Simulation summary

1. BaScCo4P4 (P4/mmm): r2SCAN formation enthalpy -0.90 eV atom⁻¹
2. C12OBr10 (P-1, No. 2): r2SCAN+rVV10 formation enthalpy 0.17 eV atom⁻¹
3. Sc6Ge2SbSe3 (C2/m): r2SCAN formation enthalpy -1.45 eV atom⁻¹
4. Cs2NdHoO4 (P-3m1, No. 164): r2SCAN formation enthalpy -2.82 eV atom⁻¹
5. Ti2AgGa (P4/mmm, No. 123): r2SCAN formation enthalpy -0.24 eV atom⁻¹
6. TiCrIr6 (P-6m2, No. 187): r2SCAN formation enthalpy -0.48 eV atom⁻¹
7. Sr11Bi10 (I4/mmm, No. 139): r2SCAN+rVV10 formation enthalpy -1.06 eV atom⁻¹
8. TlCd2F5 (Cmcm): r2SCAN formation enthalpy -2.30 eV atom⁻¹